Simulation summary

In the lab, LaBO3 (high-temperature monoclinic, P21/m) shows a density of 5.12 g/cm³ (X-ray density). rhombohedral lanthanum borate [R3m, rhombohedral] was studied in r2SCAN, where its crystallographic density D_x equals 5.37 g/cm³, its formation energy ΔE_cp relative to the most competing phases equals 81 meV/atom and its cohesive energy E_c equals 6.99 eV atom⁻¹.

Within r2SCAN, NiTa5S4 [Aem2] is found to have a crystallographic density D_x of 10.47 g/cm³, a formation energy ΔE_cp relative to the most competing phases of 237 meV/atom, a cohesive energy E_c of 6.30 eV atom⁻¹ and a DOS at the Fermi level of 0.62 per eV per atom.

monoclinic Ba2GeSe4 [P21/m, monoclinic] was studied in r2SCAN, where its crystallographic density D_x equals 4.98 g/cm³ and its cohesive energy E_c equals 4.18 eV atom⁻¹.

Na3Cu2SiP3 [Pmmn] was studied in r2SCAN+rVV10, where its crystallographic density D_x equals 3.39 g/cm³, its formation energy ΔE_cp relative to the most competing phases equals 53 meV/atom, its cohesive energy E_c equals 3.39 eV atom⁻¹ and its DOS at the Fermi level equals 0.11 per eV per atom.

PbB2O3F2 [Iba2] was studied in PBEsol, where its crystallographic density D_x equals 6.04 g/cm³.

Within r2SCAN, monoclinic Cr7In2Fe2S16 [Pm, monoclinic] is found to have a crystallographic density D_x of 3.91 g/cm³ and a formation energy ΔE_cp relative to the most competing phases of 8 meV/atom.

Within r2SCAN, monoclinic ScLiSi2O6 [C2/c, monoclinic] is found to have a crystallographic density D_x of 3.07 g/cm³, a formation energy ΔE_cp relative to the most competing phases of -5 meV/atom and a cohesive energy E_c of 6.37 eV atom⁻¹.

Within r2SCAN, rhombohedral Rh2Fe3 [R-3m, rhombohedral] is found to have a crystallographic density D_x of 9.48 g/cm³, a formation energy ΔE_cp relative to the most competing phases of 60 meV/atom, a cohesive energy E_c of 5.13 eV atom⁻¹ and a DOS at the Fermi level of 0.51 per eV per atom.

Within r2SCAN, CsCoS2 [Immm] is found to have a crystallographic density D_x of 3.69 g/cm³, a formation energy ΔE_cp relative to the most competing phases of 2 meV/atom and a cohesive energy E_c of 3.69 eV atom⁻¹.

Within PBE, orthorhombic CoTaHf [Fddd, orthorhombic] is found to have a crystallographic density D_x of 13.95 g/cm³, a formation energy ΔE_cp relative to the most competing phases of 32 meV/atom, a cohesive energy E_c of 6.77 eV atom⁻¹ and a DOS at the Fermi level of 0.90 per eV per atom.

trigonal InCaLiF6 [P-31c, trigonal] was studied in r2SCAN, where its crystallographic density D_x equals 3.85 g/cm³, its formation energy ΔE_cp relative to the most competing phases equals 21 meV/atom and its cohesive energy E_c equals 4.62 eV atom⁻¹.

In experiments on CrS (C2/c), the density is 4.14 g/cm³ (monoclinic). In experiments on CrS (phase not stated), the cohesive energy is 824 kJ/mol (heats of formation). monoclinic chromium monosulfide was studied in r2SCAN+rVV10, where its crystallographic density D_x equals 4.28 g/cm³, its formation energy ΔE_cp relative to the most competing phases equals 21 meV/atom and its cohesive energy E_c equals 4.30 eV atom⁻¹.